* Na2NpMoO6 (#14): r²SCAN+U magnetic moment 0.30 μB/atom
* AgNiBr4 (P2/m): r²SCAN+U+rVV10 Ag 4d electron count per atom (filled states) 9.7, occupied Ag 4d band center relative to the Fermi level -3.43 eV, Ni 3d electron count per atom (filled states) 8.3, occupied Ni 3d band center relative to the Fermi level -3.93 eV, Br 4p electron count per atom (filled states) 5.4, occupied Br 4p band center relative to the Fermi level -2.55 eV
* half-Heusler TiNiGe (#216): hybrid DFT (HSE06) calculated min. direct gap 1.85 eV, calculated band-gap energy (incl. SOC) 0.84 eV
* CrPd14Te (#123): DFT (r2SCAN) ΔE_f -0.10 eV atom⁻¹
* Pd8InGe2 (#71): DFT (r2SCAN) unscreened Drude plasma frequency ħω_p 4.94 eV, lowest of the three principal unscreened plasma energies 4.46 eV, LSPR quality factor −ε′/ε″ (λ = 633 nm) 0.40, α_s (opaque sample) 35 %, T_vis of a 10 nm film 24 %, hyperbolic bandwidth 0.00 eV
* RhGeS (#4): DFT (r2SCAN) shear modulus G 87.0 GPa, elastic modulus (E) 217 GPa, Poisson coefficient 0.25, density ρ 6.99 g cm⁻³, B 142 GPa, universal anisotropic index 0.37
* Ca2NiIrN2 (#136): DFT (r2SCAN) interband ε_2 at 3 eV 7.2, interband ε_2 at 5 eV 4.3
* CaIn6Ga2 (#12): DFT (r2SCAN) V/N 24.8 Å^3/atom
* CoAsTe (#14): hybrid DFT (HSE06) calculated band gap E_g 0.12 eV
* SrMg4Au2 (#136): DFT (r2SCAN) interband ε_2 at 0.5 eV 88, interband ε_2 at 0.75 eV 66, interband ε_2 at 1 eV 54, interband ε_2 at 1.25 eV 34, interband ε_2 at 1.5 eV 25, interband ε_2 at 2 eV 15
* MgSc2V2O8 (#5): r²SCAN+U B/G ratio 2.14, longitudinal acoustic velocity 7.36 km/s, transverse sound velocity 3.95 km/s, average sound speed v_avg 4.41 km/s, Θ_D 564 K, minimum lattice contribution to the thermal conductivity 1.6 W/m·K
* Ag6TaNbTe8 (#115): r²SCAN+rVV10 E_hull 6 meV atom⁻¹, cohesive energy per atom 3.62 eV atom⁻¹, density ρ 6.31 g cm⁻³, SOC-corrected formation energy -0.227 eV atom⁻¹